First-principles data

## monoclinic Mo₂W₂ReS₉Te (space group Cm)
mBEEF results
remark: doubtful: it includes the strain energy of another functional's geometry
ΔH_f: -0.6 eV/atom

## orthorhombic lutetium(III) telluride(001) (space group Fddd), 18.9 Å film
r2SCAN results
ionisation energy: 5.1 eV

## hexagonal Sc₃Ru₂PdIn₃(101̄0) (space group P6̄2m), 6.6 Å film
optB88-vdW results
density of states within about 0.2 eV of the Fermi energy: 0.793 states/eV per atom

## tetragonal Ti₂MnIn(110) (space group P4/mmm), 6.4 Å film
r2SCAN results
density of states within about 0.2 eV of the Fermi energy: 0.657 states/eV per atom

## monoclinic Hf₂TaTe₆ (space group C2/m), free-standing 2D crystal, 1 layer
BEEF-vdW results
density of states within about 0.2 eV of the Fermi energy: 0.456 states/eV per atom

## BaMgAsF (space group P4/nmm), (100) surface, 8.7 Å film
HSE06 results
mean NN distance: 2.569 angstrom
film thickness t from the outermost nuclear positions: 6.512 angstrom
min. internuclear distance: 2.497 angstrom

## YB4 (space group P4/mbm), Ag substituting for Y, 1 in 8
r2SCAN results
lattice constant a: 7.110 angstrom
c: 4.031 angstrom
average of the 18 shortest interatomic distances from the doping site: 2.933 angstrom
relative change in volume per atom: 0.534 %

## Mg3IrAu2 (space group P4/mmm), (110) surface, 4.4 Å film
r2SCAN results
density of states within about 0.2 eV of the Fermi energy: 0.573 states/eV per atom

## tetragonal Ir₃Rh(100) (space group I4/mmm), 5.7 Å film
BEEF-vdW results
remark: doubtful
density of states within about 0.2 eV of the Fermi energy: 1.369 states/eV per atom

## rhombohedral Ca₄In₃ (space group R3̄)
r2SCAN results
atomic volume: 30 Å^3/atom

## cubic MnHfF₆ (space group Fm3̄m), neutral hafnium on the manganese site, 32-atom cell
HSE06 results
M_tot per cell: 17 μ_B
largest atomic spin magnetic moment: 4.664 μ_B

## Hf3Ge2 (space group P4/mbm), Pd substituting for Ge, 1 in 12
PBEsol results
density of states within about 0.4 eV of the Fermi energy: 0.709 states/eV per atom

## tetragonal Mg₄CuO₅(110) (space group I4/mmm), 8.4 Å film
HSE06 results
remark: doubtful: it includes the strain energy of another functional's geometry
γ_surf: 0.8 J m-2

## tetragonal TiNi₂Ga (space group P4/mmm), neutral nickel on the titanium site, 32-atom cell, from the pure elements
vdW-DF2 results
remark: doubtful: it includes the strain energy of another functional's geometry
E_form: 0.0 eV

## ilmenite CdSnO3 (space group R-3), Au substituting for Sn, 1 in 8
HSE06 results
remark: doubtful
calculated largest eigenvalue gap in the neighborhood of the Fermi level: 1.688 eV
observed: undoped CdSnO3 (ilmenite, R-3): band gap = 3.07 eV

## hexagonal V₂ZnN(101̄0) (space group P6₃/mmc), 12.4 Å film
HSE06 results
WF: 4.1 eV

## monoclinic PdNb₂S₄Se₂ (space group C2/m), aluminum substitutional on palladium, 1 in 5
rev-vdW-DF2 results
density of states within about 0.4 eV of the Fermi energy: 0.172 states/eV per atom

## wolframite-type magnesium tungstate (space group P2/c), selenium substitutional on tungsten, 1 in 8
r²SCAN+rVV10 results
remark: doubtful: it includes the strain energy of another functional's geometry
substitution energy E_sub: 7.6 eV

## trigonal Sr₂YS₃(112̄0) (space group P3̄m1), 8.1 Å film
r²SCAN+D3(BJ) results
WF: 2.0 eV

## triclinic Sn₃Si₄C₃ (space group P1)
r2SCAN results
lattice constant a: 3.284 angstrom
unit-cell parameter b: 5.078 angstrom
c: 10.29 angstrom

## ZrMnGe, (001)-oriented slab, about 14 Å thick (on the ordered crystal's own axes), with Ti for the outermost Zr
HSEsol results
calculated electronic band gap: 0.0 eV

## Zr6SiGe5 (space group C2)
TPSS results
remark: doubtful: it includes the strain energy of another functional's geometry
enthalpy of mixing ΔH_mix from the Cmcm end members ZrSi and ZrGe: 4.959 meV/atom

## tetragonal Zr₄Co₃NiGe₄ (space group I4̄2m)
r2SCAN results
remark: doubtful: it includes the strain energy of another functional's geometry
enthalpy of mixing ΔH_mix from the P4/nmm end members ZrCoGe and ZrNiGe: -9.051 meV/atom

## chromium gallium carbide MAX phase, lithium substitutional on gallium, 1 in 8
HSE06 results
density of states within about 0.4 eV of the Fermi energy: 0.353 states/eV per atom